Calculated properties

We ran SevenNet-0 (machine-learned potential) on orthorhombic HfWCo2Si2 [Pmc2_1, no. 26] and found that its formation energy from the elements is -0.7 eV atom⁻¹.

We ran SevenNet-l3i5 (machine-learned potential) on CuAu-ordered InGaP2 and found that its formation energy from the elements is -0.3 eV atom⁻¹.

We ran SCAN on Ga2PN [Ima2] (C2 order) (remark: doubtful: it includes the strain energy of another functional's geometry) and found that its formation energy from the elements is -0.3 eV atom⁻¹.

We ran AM05 on Sr2Ru2N3F3 [Fmm2] (remark: doubtful: it includes the strain energy of another functional's geometry) and found that its formation energy from the elements is -1.2 eV atom⁻¹.